* dissociative electron ionisation of an isolated VOF₂ molecule giving neutral VF₂, O⁺ and 2 outgoing electrons: ωB97M-V//ωB97X-D3(BJ) (remark: not checked against measurements) thermochemical threshold at 0 K 19.34 eV
* reaction C₂F₅(g) + e⁻ → CF₃⁺(g) + CF₂⁻(g) + e⁻, parent molecule: pentafluoroethyl radical: ωB97M-V//ωB97X-D3(BJ) (remark: not checked against measurements) thermochemical threshold at 0 K 11.14 eV
* the gas-phase dissociative electron attachment e⁻ + InMe(nBu) → In(nBu)⁻ + CH3: B2GP-PLYP-D3(BJ)//ωB97X-D3(BJ) (remark: not checked against measurements) thermochemical threshold at 0 K 0.86 eV
* gas-phase dissociative ionization e⁻ + AlEt → Al⁺ + C2H5 + 2 e⁻: ωB97M-V//ωB97X-D3(BJ) (remark: not checked against measurements) thermochemical threshold at 0 K 8.48 eV
* the gas-phase ion-pair formation e⁻ + BBr3 → BBr2⁺ + Br⁻ + e⁻: PBE0-D3(BJ)//ωB97X-D3(BJ) (remark: not checked against measurements) thermochemical threshold at 0 K 8.15 eV
* the gas-phase dissociative electron attachment e⁻ + BMe2(SiCl3) → BMe(SiCl3)⁻ + CH3: PBE0-D3(BJ)//ωB97X-D3(BJ) (remark: not checked against measurements) thermochemical threshold at 0 K 2.60 eV
* the gas-phase dissociative ionization e⁻ + Hf(SH)4 → Hf(SH)3⁺ + SH + 2 e⁻: PBE0-D3(BJ)//ωB97X-D3(BJ) (remark: not checked against measurements) thermochemical threshold at 0 K 11.03 eV
* gas-phase ion-pair formation e⁻ + Si(OH)2(OEt)2 → Si(OH)(OEt)2⁺ + OH⁻ + e⁻: PBE0-D3(BJ)//ωB97X-D3(BJ) (remark: not checked against measurements) thermochemical threshold at 0 K 10.19 eV
* dissociative electron capture by gaseous AlHFCl to give AlHF + Cl⁻: ωB97M-V//ωB97X-D3(BJ) (remark: not checked against measurements) thermochemical threshold at 0 K 1.57 eV
* gas-phase ion-pair formation e⁻ + MoO2Cl2(SMe2) → MoO2Cl2⁻ + Me2S⁺ + e⁻: PBE0-D3(BJ)//ωB97X-D3(BJ) (remark: not checked against measurements) thermochemical threshold at 0 K 6.46 eV
* gas-phase ion-pair formation e⁻ + InMeI2 → InMeI⁺ + I⁻ + e⁻: r²SCAN-D4//ωB97X-D3(BJ) (remark: not checked against measurements) thermochemical threshold at 0 K 6.52 eV
* gas-phase dissociative electron attachment e⁻ + W(tBu)F5 → WF5 + tBu⁻: PBE0-D3(BJ)//ωB97X-D3(BJ) (remark: not checked against measurements) thermochemical threshold at 0 K 1.90 eV
* the gas-phase dissociative ionization e⁻ + SiMe3 → SiMe2 + CH3⁺ + 2 e⁻: PBE0-D3(BJ)//ωB97X-D3(BJ) (remark: not checked against measurements) thermochemical threshold at 0 K 12.83 eV
* gas-phase dissociative ionization e⁻ + BMe2Cl → BMeCl + CH3⁺ + 2 e⁻: ωB97M-V//ωB97X-D3(BJ) (remark: not checked against measurements) thermochemical threshold at 0 K 14.29 eV
* gas-phase dissociative electron capture by [LiI]2 to give LiI and the LiI⁻ anion: B2GP-PLYP-D3(BJ)//ωB97X-D3(BJ) (remark: not checked against measurements) thermochemical threshold at 0 K 1.29 eV
* the gas-phase ion-pair formation e⁻ + InF3(C2H4) → InF2(C2H4)⁺ + F⁻ + e⁻: r²SCAN-D4//ωB97X-D3(BJ) (remark: not checked against measurements) thermochemical threshold at 0 K 9.11 eV